When ZrI adsorbed on Si-terminated ZrSi2(021) (axes c < a < b) is calculated with rev-vdW-DF2, the minimum bond length from adsorbed-species zirconium to surface silicon is 2.64 Å, the shortest Zr_ads–Zr_surf distance is 3.10 Å and the d(Zr–I) in the adsorbate is 2.74 Å.